DFT results

Ca3La3RuPd5Sn3 [Amm2]; r²SCAN; shear modulus of elasticity: 26 GPa; E: 69 GPa
ScTiN (scandium titanium nitride) [P$\bar{3}$m1]; r²SCAN; total magnetic moment per atom: 0.0 Bohr magnetons per atom
CsTe4 [I4/mmm]; r²SCAN; total magnetic moment per atom: 0.0 Bohr magnetons per atom
ordered Rb$_{0.5}$K$_{0.5}$CuTe [P$\bar{3}$m1]; r²SCAN; mass density: 4.71 g/cm3; energy relative to the most stable decomposition products: 7 meV/atom; cohesive energy: 3.02 eV atom⁻¹
BeCuGeN$_4$P [I$\bar{4}$]; a fit to the RPA's screening (on r2SCAN's bands); screening parameter: 1.48 Å⁻¹
CN$_3$Ti$_6$(10$\bar{1}$) surface [P2$_1$/m]; r²SCAN; work function Φ: 3.4 eV
Ge$_{11}$Mn$_{12}$O$_{36}$Si [P1]; HSE06; average volume per atom: 12 Å³/atom
NaGdCl$_4$ (sodium gadolinium chloride) [P$\bar{1}$]; r²SCAN; average volume per atom: 26 Å³/atom
3C-carborundum, start: r²SCAN, carriers: holes; G₀W₀@r2SCAN; hole mass m$_h$ at the G_0W_0 level (min. over directions): 0.67 mₑ; m$_h$* (G0W0, heaviest direction): 0.67 mₑ; assured G0W0 hole DOS effective mass: 2.66 mₑ; G₀W₀ valence-band complexity factor: 7.9; assured hole complexity factor (G0W0): 7.9
N$_2$STi$_3$ [P6$_3$/mmc]; r²SCAN; mass density: 5.08 g/cm3; cohesive energy: 6.20 eV atom⁻¹; D(E$_F$): 0.329 per eV per atom
Ta14S29 [P1]; r2SCAN+rVV10; mass density: 6.50 g/cm3; energy relative to the most stable decomposition products: 47 meV/atom; cohesive energy: 5.93 eV atom⁻¹; D(E$_F$): 0.33 per eV per atom
NbFeSn [Pnma]; r²SCAN; total magnetic moment per atom: 0.0 Bohr magnetons per atom
Ag$_2$HgS$_3$SnTe(11$\bar{1}$) surface [Cm]; r2SCAN+rVV10 (remark: perhaps lowered by a distortion); surface energy γ: 0.4 J m-2
Ac$_2$CoSi (actinium cobalt silicide) [P$\bar{6}$m2]; r2SCAN+rVV10; E$_{form}$: -0.3 eV atom⁻¹
Fe$_3$Co$_8$Ni$_{12}$B$_6$ (iron cobalt nickel boride) [Fm$\bar{3}$m], (111) surface plane; r²SCAN; meta-GGA (r2SCAN) adsorption energy for *H: -0.75 eV; OH adsorption energy (r2SCAN): -0.91 eV; ΔE(H*) − ΔE(OH*) computed with r2SCAN: 0.15 eV
Pd-Al compound PdAl$_2$ [Fm$\bar{3}$m], (111) surface plane; r²SCAN; work function Φ: 4.1 eV
BiGe$_3$Th$_4$ [Pm$\bar{3}$m]; r2SCAN+rVV10; E$_{form}$: -0.8 eV atom⁻¹
LiY7Ni7CrF40 [P1]; r2SCAN+U; bulk modulus B$_0$: 58 GPa
SrPdO$_3$ (strontium palladium oxide) [C2/c]; r²SCAN; mass density: 6.35 g/cm3; energy relative to the most stable decomposition products: 9 meV/atom; cohesive energy: 4.49 eV atom⁻¹
Ru-Pt compound Ru$_3$Pt$_2$ [P4/nmm]; r²SCAN; bulk modulus B$_0$: 303 GPa
Bi$_2$ZnS$_4$ (bismuth zinc sulfide) [Fd$\bar{3}$m]; HSE06; computed bandgap: 1.0 eV
dimanganese boride [P$\bar{1}$]; r²SCAN; mass density: 6.27 g/cm3; energy relative to the most stable decomposition products: 90 meV/atom; cohesive energy: 4.44 eV atom⁻¹; D(E$_F$): 0.44 per eV per atom; vs observed: Mn2B (tetragonal, I4/mcm): density 7.2 g/cm³ (298 K)
TiFeCo2 [P4/mmm]; r²SCAN; average volume per atom: 12 Å³/atom
dithallium triselenide(11$\bar{2}$6) surface [R$\bar{3}$m]; r2SCAN+rVV10; surface energy γ: 0.3 J m-2